{"formula": "TaV5", "sg": "P-3m1", "xc": "HSE06", "density of states within about 0.4 eV of the Fermi energy [states/eV per atom]": 1.199}
{"formula": "NiAuCuIn", "sg": "P42/mmc", "xc": "PBEsol", "density of states within about 0.4 eV of the Fermi energy [states/eV per atom]": 0.411}